First-principles data

Within r2SCAN+rVV10, a vacuum-separated HfO2 (-111) slab containing 6 cation layers and constructed from the monoclinic structure (space group P21/c) (bare, doped with 1 La for Hf and 1 interstitial H per 44 Å² cell, dopants in the middle layers) (remark: not checked against measurements) is found to have an ECN_av(La) of 6.7, a mean La bond distance of 2.358 Å, an average Bader charge of La of 2.14 e, a distance between the closest pair of La and H atoms of 3.83 Å and an avg. bond-vector change (far from dopants) of 0.03 Å.